Calculated properties

Formula, Symmetry, System, Theory, Remark, Result
AlF3, -, "recoiling F atom, α-AlF3 structure, bonded to 2 Al, 176-atom cell at 0 K, kicked along [-0.81 -0.19 1 0.1], 79° from pointing at a bonded neighbour, on a line that passes 0.8 Å from the F atom 3.3 Å ahead, one trajectory after a recoil of 35.7 eV", PBEsol on r2SCAN geometries, "not checked against measurements; may depend on the cell's size, as an interstitial ended nearer an image of its vacancy", stored defect energy after relaxation 5.20 eV
"F-modified monoclinic ZrO2(001) carrying 7.5 bridging F per nm², after each of 1.9 O per nm² was replaced by 2 F", -, 1.07 nm² cell, r2SCAN+rVV10, "a rebuilt layer, which a real surface needn't reach; from a provisional projection", pre-modification mean ICOHP of intact back-bonds to F and O at surface Zr sites that receive 1 added F -3.84 eV; post-modification mean ICOHP of intact back-bonds to F and O at surface Zr sites with 1 added F -4.01 eV
H-terminated Ge(001)-(2×1) except at the reaction site, -, "reaction CH2CH(CH3)2* → H* + CH2C(CH3)2(g) (β-hydride elimination; the group's β H atom goes to the Ge atom that bore the alkyl) at the two atoms of one dimer (Ge-CH2CH(CH3)2 and Ge-H), 2.56 nm² cell", RPBE//r2SCAN+rVV10, not checked against measurements, "energy change of reaction, final state = separated products 0.53 eV; surface reaction energy excluding product desorption 0.73 eV; energy cost of desorbing the gaseous product from the surface -0.20 eV"
amorphous Ga-Zn mixed oxide with a molar Ga-to-Zn ratio of 5:1, -, "Ga atom (bonded to 4 O at 1.81 to 1.88 Å) (the 3rd highest in coupling of 3 such), defect-free, quenched sample 5", LAK on r2SCAN geometries, such values missed their lab check; a learned potential made the glass, gallium-71 quadrupolar coupling C_Q 16.1 MHz
heavily doped AlAs (F-43m) with 3.12% substitution of Al by Mg ([Mg] = 6.8×10²⁰ cm⁻³), -, "periodic array of neutral dopants, at the undoped r2SCAN lattice, no spin-orbit coupling", TASK on r2SCAN geometries, the same calculation in HSE06 missed its lab check, theoretical band gap change of the undoped host at the same hole concentration in a jellium background 0.028 eV; optical effective mass of the undoped host with the same number of holes in a jellium background 0.557 m0; unscreened intraband plasma energy ħω_p of the undoped host cell charged with an equal number of holes in jellium 1.30 eV
Cl_O defect in a-In-Ga-Zn-O with a cation ratio of In:Ga:Zn = 2:1:1, -, "at an O site originally bonded to Zn at 1.99 Å, Zn at 2.02 Å, In at 2.15 Å, In at 2.17 Å", r2SCAN, a learned potential made the glass; not checked against measurements; one site in one model, "Fermi level, counted upwards from the conduction band minimum, at which the ion takes two electrons and parts into a neutral O vacancy and a distant ion (charge +1) 0.36 eV"
amorphous-phase Ga2O3, -, "Ga atom (bonded to 4 O; 3.74 Å from the defect) at interstitial H (charge +1; as a hydroxyl; nearest metals Ga at 2.5 Å, Ga at 2.5 Å, Ga at 2.8 Å, Ga at 2.9 Å and Ga at 3.2 Å)", HSE06 on r2SCAN geometries, "such values missed their lab check; a learned potential made the glass; includes a lasting rearrangement of the glass; the sign means little, as η is near 1", gallium-71 quadrupolar coupling C_Q -22.3 MHz
reaction Si2H6* → 2 SiH3* on Ni-terminated δ-Ni2Si(100) (axes b < a < c) precovered with 2.9 CH2CHCH2 per nm², -, 1.05 nm² cell, harmonic transition-state theory on RPBE//rev-vdW-DF2, "the layer rearranges into a higher form than its reference, and a lower one may exist; it may split as it lands; only an estimate, as no saddle converged", log10 of the forward rate constant in s⁻¹ at 200 °C 4.9; log10 of the forward rate constant in s⁻¹ at 300 °C 6.4; log10 of the forward rate constant in s⁻¹ at 400 °C 7.4
amorphous In-Zn mixed oxide with a molar In-to-Zn ratio of 1:5, -, "O atom (bonded to 4 Zn at 1.95 to 2.01 Å), defect-free, quenched sample 4", LAK on r2SCAN geometries, such values missed their lab check; a learned potential made the glass, ¹⁷O quadrupole coupling C_Q (eQV_zz/h) -1.19 MHz
gaseous Mo(vtms)(CO)5, -, name: pentacarbonyl(vinyltrimethylsilane)molybdenum, ωB97M-V//ωB97X-D3(BJ), -, energy change on structural relaxation of the cation after vertical ionization -0.33 eV
c-boron nitride, -, "vacancy-Si pair (V_B–Si_B), in its lowest form at each charge", DD-r2SCAN, not checked against measurements, "Ω_rel at q = 0 7.7 Å3; minimum dE_f/dε over defect orientations for biaxial tensile strain in the (001) plane, charge state 0 -346 meV/%; biaxial strain coefficient of the defect formation energy ((001) plane, tensile positive), highest value over all orientations, charge state 0 -239 meV/%; rate of change of the formation energy with uniaxial-stress tensile strain along [110], q = 0, lowest value over orientations -183 meV/%; highest slope of formation energy vs. tensile strain among defect orientations, uniaxial stress along [110], charge 0 -108 meV/%"
OH-terminated α-Al2O3(0001) with 15.3 bridging OH nm⁻², -, "band of the O-H stretch of hydrogen-bonded OH bonded to three Al (one mode per cell) at the reacting site after the step O-SiMe3* + AlMe3 → O-AlMe2* + SiMe4 (earlier: SiMe3(NMe2) binds at O-H and loses NMe2 as HNMe2), 1.4 nm² cell", PBEsol, the product may have lower forms, average bond length for the stretching mode 1.012 Å
amorphous In-Ga-Zn-O (In:Ga:Zn = 10:1:1), -, O atom (of those within 4 Å) whose 1s level changes most at an O vacancy holding two H (charge 0), r2SCAN, such values missed their lab check; a learned potential made the glass; some sites include a lasting rearrangement of the glass, 7-site mean of the magnitude of C_Q = eQV_zz/h for O-17 3.26 MHz; minimum absolute nuclear quadrupole coupling constant C_Q of oxygen-17 among 7 sites 1.80 MHz; maximum magnitude of the ¹⁷O quadrupolar coupling constant C_Q over 7 sites 6.25 MHz; SD (1σ) of abs(C_Q) for ¹⁷O over 7 sites 1.72 MHz
clean GaN(10-10) surface, -, "C atom (bonded to H and 2 C; C-C 1.39 Å) of intact adsorbed pyridine, coverage 1.01 per nm²", HSE06 ΔSCF on r2SCAN+rVV10 geometries, "not checked against measurements; less sure, as electrons probably drifted into a level that the hole pulls down", "core-level C 1s binding-energy shift (relative to C bonded to H and 2 C in gaseous pyridine, 1.39 and 1.39 Å from its heavy neighbours) 0.26 eV"
free-standing 1T-HfS2 monolayer with Al at the S site, -, -, rev-vdW-DF2, such values missed their lab check, (2+/+) double donor level above the valence band 0.62 eV; (2+/+) double donor level below the conduction band 0.60 eV; ε(+2/+1) vs. vacuum -5.90 eV
AlN (P63mc) with Se on 1.39% of the N sites (6.7×10²⁰ cm⁻³), -, "periodic array of neutral dopants, at the undoped r2SCAN lattice, site symmetry m, no spin-orbit coupling", r2SCAN, not checked against measurements, "ratio of doped to pristine conduction band velocity where E_F would lie with one electron per dopant, corrected for the array's zone folding 0.92; spectral weight of the unfolded conduction band at the level corresponding to one electron per dopant 82 %; Se-derived fraction of the conduction band (CB) at the nominal Fermi level for one electron per impurity 1.0 %; host CB weight on the substitution site before doping (at E_F for one electron per dopant) 0.7 %"
abstraction Rh(EtCp)(CO)2(g) + NH2(g) → Rh(cyclo[C(CHCH3)CHCHCHCH])(CO)2(g) + NH3(g), -, -, ωB97M-V//ωB97X-D3(BJ), this method missed its lab check on transition metals' reaction enthalpies, heat of reaction ΔH at 298 K -77.6 kJ mol⁻¹; ΔG_r at 1 bar and 100 °C -80.4 kJ mol⁻¹; ΔG_r at 1 bar and 200 °C -81.1 kJ mol⁻¹; ΔG_r at 1 bar and 300 °C -81.7 kJ mol⁻¹; ΔG_r at 1 bar and 400 °C -82.4 kJ mol⁻¹
amorphous InGaZnO4 surface carrying 6.9 × 10¹⁴ OH/cm², -, "band of the O-H stretch of hydrogen-bonded OH bonded to Ga (one mode per cell) at the reacting site after the step O-SnMe3* + H2O → O-SnMe2(OH)* + CH4 (earlier: SnMe4 binds at O-H and loses Me as CH4), 1.2 nm² cell", rev-vdW-DF2, "not checked against measurements; one small patch, and a learned potential made the glass; the product may have lower forms", out-of-plane IR intensity per cell 83 km/mol
"SiN:H (Si-rich, amorphous, H content 13 at.%, model Si52N56H16)", -, "reaction Si-N + HCl → Si-Cl + H-N of one molecule with one Si-N bond, at one 1.75 Å bond picked as typical, with the attacked Si bonded to 1 H and 3 N, and the leaving N to 3 Si at angles of 108° and 133° to the bond, at the transition state", r2SCAN+rVV10, the glass is a bond-switching model; the highest of 2 saddles, magnitude of the imaginary frequency with all other glass atoms fixed 1087 cm⁻¹; leaving-group distance d(Si–N_lg) at the attacked Si 1.83 Å; d(Si–Cl) between the attacked atom and the Cl from the molecule 3.06 Å; d(Cl_molecule–H_transferred) 1.59 Å; distance between the leaving N and the transferred H 1.37 Å
"ZrN/Hf0.5Zr0.5O2/ZrN capacitor (polar Pca2_1 (001) film, (110) electrodes, short-circuited)", -, "8 cation planes thick, ordered alloy, rock-salt ZrN strained to fit the film, abrupt single-domain model, polarization counted from cubic fluorite, planes counted from the interface that the polarization points away from", r2SCAN+rVV10, not checked against measurements; the electrode is strained by up to 6.4%; an electrode reconstructed, plane-resolved DOS at E = E_F in cation plane no. 7 0.014 per eV per cation; plane-resolved DOS at E = E_F in cation plane no. 8 0.13 per eV per cation
gallium phosphide, F-43m, "As_Ga at the Ga core of the 30° Shockley partial dislocation, Burgers vector 1/6⟨112⟩, line along ⟨110⟩, glide plane (111), core structure: glide set, with its core atoms paired along the line, one defect per 15.4 Å of line", r2SCAN, not checked against measurements, (+2/+1) transition level above the bulk valence band maximum for the defect in bulk material 0.43 eV; (+1/0) transition level above the bulk valence band maximum for the defect in bulk material 0.87 eV
a 6-atom In cluster on α-cristobalite SiO2(101) with 2.4 OSiMe3 and 2.4 OH per nm², -, "lowest form found, unreacted with the surface", r2SCAN+rVV10, this method missed its lab check; may include a change of the surface itself; includes a change of depth between the clusters, "E_4 + E_2 − E_N (adsorbed clusters, N the total number of atoms) 2.48 eV"
rutile TiO2 with 1 Pb_Ti and 2 H_i per 16-f.u. cell, -, "lowest arrangement found, stress-free, space group P1, the ideal rutile cell's axes a ≤ b", LDA, not checked against measurements; the rutile cell can't hold a distortion that may lower it, unit cell parameter a 4.522 Å; lattice parameter b 4.690 Å; lattice constant c 2.977 Å; V per formula unit 31.55 Å3; largest absolute difference between a cell angle and 90° 1.5 degrees
bare Mo(110) surface, -, "band of the wag of CH2 bonded to C and Ru (the higher in wavenumber of 2 such; one mode per cell) at the reacting site after the step Ru(dmbd)(CO)3 → Ru(dmbd)(CO)2* + CO* (dmbd = 2,3-dimethylbutadiene), 1.1 nm² cell", PBEsol, not checked against measurements; the product may have lower forms, out-of-plane IR intensity per cell 0.2 km/mol
gaseous PdOCl, -, name: chlorooxopalladium, binary-encounter-Bethe (BEB) theory on G0W0 levels//ωB97X-D3(BJ), not checked against measurements, "k_ion (Maxwellian electrons, k_BT = 2 eV) 2.1e-16 m³/s; k_ion (Maxwellian electrons, k_BT = 3 eV) 1.9e-15 m³/s; k_ion (Maxwellian electrons, k_BT = 5 eV) 1.3e-14 m³/s; k_ion (Maxwellian electrons, k_BT = 10 eV) 7e-14 m³/s"
bare Ru(0001) surface, -, "band of the antisymmetric C-H stretch of CH3 bonded to C (6 modes per cell) at the reacting site after the step SiH3(NiPr2) → SiH3* + NiPr2*, 1.0 nm² cell", r2SCAN+rVV10, such values missed their lab check in r2SCAN+rVV10; the product may have lower forms, "harmonic vibrational frequency (intensity-weighted average) 3114 cm⁻¹; Morse estimate of the anharmonic vibrational wave number 2985 cm⁻¹; harmonic freq. (deuterated, H → D) 2305 cm⁻¹"
nitrided SiO2/4H-SiC (polar faces), -, O atom (bonded to 1 C at 1.43 Å and 1 Si at 1.62 Å with an angle of 135°; 2.6 Å from the defect's centre; 0.6 Å into the amorphous SiO2 from the interface at the C face (000-1) of 4H-SiC) at interstitial H (charge +1; at the interface at the C face (000-1) of 4H-SiC) in a stack, HSE06 ΔSCF, atoms' shifts narrowly missed their lab check; one small model of the interface, ΔE_B(O 1s) relative to the same atom in the defect-free system 0.58 eV
heavily doped GaSb (F-43m) with 3.12% substitution of Sb by Sn ([Sn] = 5.5×10²⁰ cm⁻³), -, "periodic array of neutral dopants, at the undoped r2SCAN+rVV10 lattice, no spin-orbit coupling", r2SCAN, not checked against measurements, E_VBM − E_F 0.247 eV; distance of the Fermi level below the bottom of the conduction band 0.731 eV
Si–Si oxidation by HO2⁻(aq) in silicon modeled as the Si(SiH3)F2-SiH3 cluster, -, "6 further explicit waters, etchant at 1 mol/L, multistep oxidation", B3LYP-D4/C-PCM, this method missed its lab check; another of the molecules may react from a side branch more easily, increase in Gibbs energy at 25 °C across the pair of points setting the barrier in ωB97M-V 18.5 kJ mol⁻¹
adatom-bearing Co(0001), -, "reaction Co* + Hhfac(g) → Co(hfac)(g) + 0.5 H2(g) at the added Co atom (originally bonded to 3 Co), 1.31 nm² cell", RPBE//r2SCAN+rVV10, not checked against measurements, energy change of the overall reaction per etched atom 1.54 eV
tungsten, Im-3m, "ordered substitutional alloy with In occupying 1/16 of the W sites, neutral W15In cell of symmetry Pm-3m, in tension along [100], other stresses relaxed", RPBE, not checked against measurements; earlier instabilities weren't tested, ideal tensile strength (first maximum of the true stress) 20.4 GPa; nominal tensile strain at the stress maximum 16.4 %; Δσ_ideal/σ_ideal(pure host) -25.6 %
C, Fd-3m, "Mg on C's site next to interstitial C, charge -1, spin 1/2, about Cs symmetry, nucleus: C with 3 C at 1.34 to 1.41 Å, part of the defect and with the most spin", HSE06, -, ¹³C Fermi contact term a 86.5 MHz; ¹³C anisotropic hyperfine parameter b (A∥ = a + 2b) 79.9 MHz; atomic spin population (Voronoi partitioning) 0.663 electrons; N_s↑ − N_s↓ in the atom's PAW sphere 0.026 electrons; local p-channel spin population (PAW-sphere projection) 0.430 electrons